When orthorhombic Ta2TiGe2Si4 [C222] is calculated with PBEsol (remark: doubtful: it includes the strain energy of another functional's geometry), the enthalpy of mixing ΔH_mix from the C222 end members Ta3Ge2Si4 and Ti3Ge2Si4 is -26.80 meV/atom.